transition-state theory on HSE06-D3(BJ)//r2SCAN+rVV10 run on Si(100)-(2×1), with one F on each dimer atom, etch step (*Si)2(*SiF)SiF + HF(g) → (*Si)2SiF2 + *SiHF (HF breaking the Si-Si dimer bond; biaxially strained by -2%), 1.14 nm² cell (remark: r2SCAN+rVV10 missed its lab check on barriers) finished: log10 of the forward rate per vacant site (s⁻¹) from the gas at a reactant partial pressure of 1 Torr and 25 °C = -18.8, log10 of the forward rate per vacant site (s⁻¹) from the gas at a reactant partial pressure of 1 Torr and 250 °C = -9.5, log10 of the forward rate per vacant site (s⁻¹) from the gas at a reactant partial pressure of 1 Torr and 600 °C = -4.5, decadic logarithm of the barrier-crossing rate constant in s⁻¹ from the adsorbed state at 25 °C = -13.7, decadic logarithm of the barrier-crossing rate constant in s⁻¹ from the adsorbed state at 250 °C = -2.5, decadic logarithm of the barrier-crossing rate constant in s⁻¹ from the adsorbed state at 600 °C = 3.4
transition-state theory on HSE06-D3(BJ)//r2SCAN+rVV10 with a CCSD(T) cluster correction run on α-quartz SiO2(0001) with 9.7 geminal silanols per nm², etch step (*O)Si(OH)3 + H3PO4(g) → *OH + Si(OH)3(OPO(OH)2)(g) (H3PO4 breaking the last Si-O back bond; once the site has reacted with 1 H2O), 1.44 nm² cell (remark: r2SCAN+rVV10 missed its lab check on barriers; a barrierless path may exist; a higher saddle may lie on the way; the products lie above the transition state) finished: log10 of the forward rate per vacant site (s⁻¹) from the gas at a reactant partial pressure of 1 Torr and 250 °C = -6.8, log10 of the forward rate per vacant site (s⁻¹) from the gas at a reactant partial pressure of 1 Torr and 600 °C = -5.0, decadic logarithm of the barrier-crossing rate constant in s⁻¹ from the adsorbed state at 25 °C = -15.4, decadic logarithm of the barrier-crossing rate constant in s⁻¹ from the adsorbed state at 250 °C = -4.3, decadic logarithm of the barrier-crossing rate constant in s⁻¹ from the adsorbed state at 600 °C = 1.7
transition-state theory on HSE06-D3(BJ)//r2SCAN+rVV10 with a ωB97M-V cluster correction run on otherwise H-terminated Ge(001)-(2×1), reaction SiH2Cl2(g) → SiH2Cl* + Cl* (dissociative adsorption; SiH2Cl goes to the Ge atom and Cl to the Si atom) at the two atoms of one dimer (bare Ge and bare Si), in-plane supercell area 2.56 nm² (remark: r2SCAN+rVV10 missed its lab check on barriers; a barrierless path may exist) finished: log10 of the rate in s⁻¹ per unoccupied site for gas-phase reactant at 1 Torr crossing the barrier at 300 °C = 3.1, log10 of the rate in s⁻¹ per unoccupied site for gas-phase reactant at 1 Torr crossing the barrier at 400 °C = 2.8, log10 of the rate in s⁻¹ per unoccupied site for gas-phase reactant at 1 Torr crossing the barrier at 500 °C = 2.6, log k (base 10, s⁻¹) referenced to the adsorbed state, T = 300 °C = 10.0, log k (base 10, s⁻¹) referenced to the adsorbed state, T = 400 °C = 10.2, log k (base 10, s⁻¹) referenced to the adsorbed state, T = 500 °C = 10.4
transition-state theory on RPBE//r2SCAN+rVV10 run on otherwise H-covered 4H-SiC(000-1), reaction NH3(g) → NH2* + H* (dissociative adsorption) at two neighbouring top atoms (bare C and bare C), 0.98 nm² cell (remark: r2SCAN+rVV10 missed its lab check on barriers; a spin crossing wasn't calculated) finished: log10 of the rate in s⁻¹ per unoccupied site for gas-phase reactant at 1 Torr crossing the barrier at 1350 °C = 3.3, log10 of the rate in s⁻¹ per unoccupied site for gas-phase reactant at 1 Torr crossing the barrier at 1600 °C = 3.2